Formula, Case, Theory, Remark, Result
AbbA BccB stacking configuration of a parallel GaSe bilayer, "planes listed from the bottom, A/B/C for anions, doped via symmetric top and back gates, Fermi-Dirac smearing of 300 K, atomic coordinates frozen", r2SCAN+rVV10, not checked against measurements, fraction of holes in layer 1 from the bottom at p = 3×10¹³ cm⁻² 0.49; fraction of holes in layer 2 from the bottom at p = 3×10¹³ cm⁻² 0.51; fraction of holes in layer 1 from the bottom at p = 1×10¹³ cm⁻² 0.49; fraction of holes in layer 2 from the bottom at p = 1×10¹³ cm⁻² 0.51; fraction of holes in layer 1 from the bottom at p = 0.3×10¹³ cm⁻² 0.49; fraction of holes in layer 2 from the bottom at p = 0.3×10¹³ cm⁻² 0.51
4-layer stack of H-MoTe2 in AbA BcB CaC AbA stacking, "planes listed from the bottom, A/B/C for anions, doped via symmetric top and back gates, Fermi-Dirac smearing of 300 K, atomic coordinates frozen", r2SCAN+rVV10, not checked against measurements, fraction of holes in layer 1 from the bottom at p = 3×10¹³ cm⁻² 0.22; fraction of holes in layer 2 from the bottom at p = 3×10¹³ cm⁻² 0.17; fraction of holes in layer 3 from the bottom at p = 3×10¹³ cm⁻² 0.19; fraction of holes in layer 4 from the bottom at p = 3×10¹³ cm⁻² 0.42; fraction of holes in layer 1 from the bottom at p = 1×10¹³ cm⁻² 0.07; fraction of holes in layer 2 from the bottom at p = 1×10¹³ cm⁻² 0.19
antiparallel WS₂-on-MoS₂ heterobilayer with AbA BaB stacking, "registry given bottom first, anions in caps, strained to a shared lattice constant a, symmetric dual-gate FET doping, electronic T = 300 K, frozen ions", DFT (LDA), not checked against measurements, fraction of holes in layer 1 from the bottom at p = 3×10¹³ cm⁻² 0.46; fraction of holes in layer 2 from the bottom at p = 3×10¹³ cm⁻² 0.54; fraction of holes in layer 1 from the bottom at p = 1×10¹³ cm⁻² 0.45; fraction of holes in layer 2 from the bottom at p = 1×10¹³ cm⁻² 0.55; fraction of holes in layer 1 from the bottom at p = 0.3×10¹³ cm⁻² 0.45; fraction of holes in layer 2 from the bottom at p = 0.3×10¹³ cm⁻² 0.55
antiparallel-stacked PtS₂ bilayer in the AbC AcB configuration, "planes listed from the bottom, A/B/C for anions, doped via symmetric top and back gates, Fermi-Dirac smearing of 300 K, atomic coordinates frozen", rev-vdW-DF2, not checked against measurements, fraction of holes in layer 1 from the bottom at p = 3×10¹³ cm⁻² 0.54; fraction of holes in layer 2 from the bottom at p = 3×10¹³ cm⁻² 0.46; fraction of holes in layer 1 from the bottom at p = 1×10¹³ cm⁻² 0.54; fraction of holes in layer 2 from the bottom at p = 1×10¹³ cm⁻² 0.46; fraction of holes in layer 1 from the bottom at p = 0.3×10¹³ cm⁻² 0.54; fraction of holes in layer 2 from the bottom at p = 0.3×10¹³ cm⁻² 0.46
an antiparallel bilayer of SnSe2 in AbC AcB stacking, "sites lettered from the bottom, anions in capitals, doped by two symmetric gates, carriers at 300 K, atoms held fixed", rev-vdW-DF2 with spin-orbit coupling, not checked against measurements, fraction of holes in layer 1 from the bottom at p = 3×10¹³ cm⁻² 0.56; fraction of holes in layer 2 from the bottom at p = 3×10¹³ cm⁻² 0.44; fraction of holes in layer 1 from the bottom at p = 1×10¹³ cm⁻² 0.59; fraction of holes in layer 2 from the bottom at p = 1×10¹³ cm⁻² 0.41; fraction of holes in layer 1 from the bottom at p = 0.3×10¹³ cm⁻² 0.61; fraction of holes in layer 2 from the bottom at p = 0.3×10¹³ cm⁻² 0.39
a 3-layer stack of WSe2 in AbA BcB CaC stacking, "sites lettered from the bottom, anions in capitals, doped by two symmetric gates, carriers at 300 K, atoms held fixed", rev-vdW-DF2, not checked against measurements, fraction of holes in layer 1 from the bottom at p = 3×10¹³ cm⁻² 0.19; fraction of holes in layer 2 from the bottom at p = 3×10¹³ cm⁻² 0.48; fraction of holes in layer 3 from the bottom at p = 3×10¹³ cm⁻² 0.33; fraction of holes in layer 1 from the bottom at p = 1×10¹³ cm⁻² 0.16; fraction of holes in layer 2 from the bottom at p = 1×10¹³ cm⁻² 0.55; fraction of holes in layer 3 from the bottom at p = 1×10¹³ cm⁻² 0.29
a parallel bilayer of MoSi2N4 in AbBcBbA BcCaCcB stacking, "sites lettered from the bottom, anions in capitals, doped by two symmetric gates, carriers at 300 K, atoms held fixed", DFT (LDA), not checked against measurements, fraction of holes in layer 1 from the bottom at p = 3×10¹³ cm⁻² 0.60; fraction of holes in layer 2 from the bottom at p = 3×10¹³ cm⁻² 0.40; fraction of holes in layer 1 from the bottom at p = 1×10¹³ cm⁻² 0.73; fraction of holes in layer 2 from the bottom at p = 1×10¹³ cm⁻² 0.27; fraction of holes in layer 1 from the bottom at p = 0.3×10¹³ cm⁻² 0.87; fraction of holes in layer 2 from the bottom at p = 0.3×10¹³ cm⁻² 0.13